Calculated properties

a-InGaZnO₄ (cooling rate 3 K/ps), In atom (bonded to 5 O and 1 H; to 6 O without the defect; 1.92 Å from the defect) at an O vacancy holding one H (charge +1; as H on metal; the missing O was bonded to 3 In and 1 Zn; nearest metals Zn at 2.0 Å, In at 2.0 Å, In at 2.7 Å, In at 3.1 Å and Ga at 3.3 Å); LAK on r2SCAN geometries (remark: such values missed their lab check, which had only other elements; a learned potential made the glass); quadrupole coupling C_Q of ¹¹⁵In -188 MHz